Computed values

PBEsol + Kubo-Greenwood predicts that palladium atoms randomly occupying nickel lattice sites in nickel monoaluminide (No. 221) (6.1 defects per 100 lattice sites, i.e. 12% of the Ni sublattice, static lattice, directionally averaged) (remark: may be somewhat high, as the method gives the perfect crystal a resistivity too) has an electrical resistivity in the T → 0 limit of 1.7 μΩ cm and a residual resistivity per unit defect concentration of 0.28 μΩ cm per % of sites.